Calculated properties

InGaZnO4 quenched into the amorphous state at 270 K ps⁻¹, 24 Ga atoms, quenched structure 3, no defects | r2SCAN with semicore states (remark: such values missed their lab check; a learned potential made the glass) | overall mean magnitude of the ⁷¹Ga NMR quadrupolar coupling C_Q 17.9 MHz | mean abs(C_Q) of ⁷¹Ga (18 sites, Ga–O CN = 4) 18.1 MHz | mean abs(C_Q) of ⁷¹Ga (6 sites, Ga–O CN = 5) 17.4 MHz